Calculated properties

[PBE+D3(BJ)] W4S3Se5 [Pm], +3.6% shear strain between [010] and [001] (remark: doubtful): electron effective mass m* = 0.49 m0
[GGA-PBE] ZrGeO4 (zirconium germanate) [I-4m2]: electron effective mass m* = 0.63 m0
[GGA-PBEsol] Sc2In2Al3N7 [Cm], -1.5% biaxial strain in the (001) plane (remark: doubtful: the cells may differ in a second way, such as a distortion that only some of them made, so their differences needn't come from the stated change): electron effective mass m* = 0.29 m0
[LDA] InGaS2 [P6_3mc]: electron effective mass m* = 0.14 m0
[optB88-vdW] CuC5N3H4S [P2_1], +1% equibiaxial strain in (001): electron effective mass m* = 5.19 m0
[PBE+D3(BJ)] trigonal selenium [P3_221], uniaxial strain ∥ [11-20]: -0.75%: electron effective mass m* = 0.09 m0
[GGA-PBE] AlVO4 (aluminum vanadate) [I-4m2], -0.5% equibiaxial strain in (100) (remark: doubtful): electron effective mass m* = 0.44 m0
[GGA-PBEsol] Zn5STe4 [R3m], -1.2% equibiaxial strain in (0001): electron effective mass m* = 0.11 m0
[r²SCAN] LaYAl2O6 [P4/mmm], sheared by +1.5% between the [110] and [001] axes: electron effective mass m* = 0.52 m0
[r²SCAN] CuGaSSe [Cc], -1.2% biaxial strain in the (100) plane: electron effective mass m* = 0.11 m0
[GGA-PBEsol] Cu2GaAlO4 [P-3m1], -3% biaxial strain in the (0001) plane, other dimensions held: electron effective mass m* = 0.56 m0
[r²SCAN] ZB indium phosphide, (001) biaxial strain, ε_∥ = +2.4%, ε_⊥ = 0: electron effective mass m* = 0.06 m0; vs expt.: unstrained InP (F-43m): electron mass = 0.077 m_e (conductivity)
[GGA-PBEsol] Rb2AgSbBr6 [Fm-3m]: electron effective mass m* = 0.26 m0
[GGA-PBE] Bi2ScAlO6 [P4/mmm], at 8 GPa: electron effective mass m* = 0.17 m0
[GGA-PBEsol] ZrO2 (zirconia) [I4_1/amd], in the unit cell of TiO2: electron effective mass m* = 0.45 m0
[GGA-PBEsol] Ca2TiSnO6 [P4/mmm] (remark: doubtful): electron effective mass m* = 0.63 m0
[GGA-PBEsol] cubic cesium antimonide [Fm-3m]: electron effective mass m* = 0.16 m0
[GGA-PBEsol] CdZnGe2O6 [R3], in the unit cell of CdZnSn2O6: electron effective mass m* = 0.15 m0
[rev-vdW-DF2] Sc2Ge2Te5 [P-3m1]: electron effective mass m* = 0.46 m0
[GGA-PBEsol] BaFe2ZrO6 [R3] (remark: doubtful): electron effective mass m* = 6.01 m0
[MS2] zinc-blende SiSn: electron effective mass m* = 0.27 m0
[WC] zinc-blende silicon carbide, uniaxial strain ∥ [001]: -2.4%: electron effective mass m* = 0.29 m0; vs expt.: unstrained SiC (zincblende, F-43m): electron mass = 0.31 m_e
[GGA-PBEsol] MgSO4 [Cmcm]: electron effective mass m* = 0.50 m0
[GGA-PBEsol] InGaAlP3 [Cm], uniaxial strain ∥ [010]: -1% (remark: doubtful): electron effective mass m* = 0.34 m0
[revPBE] B2 cesium hydride: electron effective mass m* = 0.40 m0
[PW91] SnS (tin monosulfide), two-dimensional crystal: electron effective mass m* = 0.25 m0
[GGA-PBEsol] CaCNAs [R3m]: electron effective mass m* = 1.39 m0
[GGA-PBEsol] HfZr2TiO8 [I-4], +2% uniaxial strain along [001]: electron effective mass m* = 2.86 m0
[GGA-PBE] rhombohedral K2Sn2O3: electron effective mass m* = 0.31 m0
[GGA-PBE] B1 zinc oxide: electron effective mass m* = 0.16 m0; vs expt.: ZnO (P63mc): electron mass = 0.28 m_e (density-of-states)
[GGA-PBE] YSc3Al2N6 [Cm], uniaxial strain ∥ [001]: -1.5%: electron effective mass m* = 0.29 m0
[GGA-PBE] Ba3SrTi2O8 [Amm2], in the unit cell of Ba3SrZr2O8 (remark: doubtful): electron effective mass m* = 0.76 m0